Computed values

formula	space group	case	method	remark	result
PbSnSSe	R3m, #160	+0.8% (0001) biaxial strain	HSE	-	calculated E_gap 0.19 eV
ordered Mg0.2Cd0.8Se0.2Te0.8	Imm2, #44	-	PET-OMat-S (machine-learned potential)	-	ΔEf -0.57 eV atom⁻¹
Ca2Co2BSi	Immm, #71	-3% (100) biaxial strain	GGA-PBEsol	-	density of electronic states g(E) within roughly 0.2 eV on either side of the Fermi level 0.479 states/eV per atom; average in-plane stress (tensile positive) -4.628 GPa
Zn2Al2S2Se3	P-3m1, #164	-	HSE06+D3	-	V/N 21.2 Å³ per atom
CaInAlCl5F	P1	-	DFT-LDA	-	hole effective mass mh* harmonically averaged over directions 0.894 m₀; excess enthalpy over a mechanical mixture of P312 CaInAlF6 and P312 CaInAlCl6 -17.08 meV/atom
TiNb2Si6	C222, #21	-	PET-MAD-S 1.6 (machine-learned potential)	-	ΔEf -0.54 eV atom⁻¹
Ta2NbV3Mn6	Cmmm, #65	-	HSE12	-	V/N 12.8 Å³ per atom
Hg4ZnS5	I-4m2	+0.5% uniaxial strain along [100]	Stillinger-Weber (force field)	-	V/N 24.0 Å³ per atom
HfAg2	P4/nmm, #129	pressure: 2.5 GPa	TM	doubtful	density of electronic states g(E) within roughly 0.2 eV on either side of the Fermi level 0.348 states/eV per atom
YRuZn	P-6m2, #187	-	DFT-LDA	-	density of electronic states g(E) within roughly 0.2 eV on either side of the Fermi level 0.394 states/eV per atom; Fermi velocity averaged over the Fermi surface 5.579 10⁵ m/s
Cu2GaZn3	P-4m2	-	HSE	-	incompressibility 76 GPa
ordered PdIn0.5Al0.5	P4/mmm, #123	-	r²SCAN	without LO-TO splitting	highest optical phonon frequency at Γ 282 cm-1
WCu2Al	P4/mmm, #123	-	TM	-	V/N 13.0 Å³ per atom
CdCuZn2	P4/mmm, #123	at the lattice parameters of AgCuZn2	GGA-PBEsol	doubtful	Fermi velocity averaged over the Fermi surface 14.45 10⁵ m/s
Sc2SSe2	Immm, #71	+1.5% (001) biaxial strain	PBEsol on HSE06 bands + spin-orbit coupling	-	directionally averaged electron mobility at 300 K 79.82 cm²/(V s); electron mobility (strain-plane average, 300 K) 77.72 cm²/(V s); 300 K electron mobility, perpendicular to the plane of strain 84.02 cm²/(V s); p-type carrier mobility at 300 K (orientational average) 120.9 cm²/(V s); mean mobility of holes parallel to the strained plane at 300 K 143.3 cm²/(V s); hole mobility μ⊥ at 300 K (perpendicular to the strain plane) 76.10 cm²/(V s)
β-NaFeO2-type zinc germanium nitride	-	+1.5% (001) biaxial strain	r²SCAN	-	εs 10.5